Computed values

r²SCAN run on polar orthorhombic (Pca21) HfO2 with Si on 6.25% of the cation sites, (001) film at -1% biaxial strain, one quasi-random Hf30Si2O64 cell, lowest unconstrained path found for polarization reversal in 32 formula units (remark: not checked against measurements; the path passes a structure below both polar states) finished: switching barrier = 12.0 meV per formula unit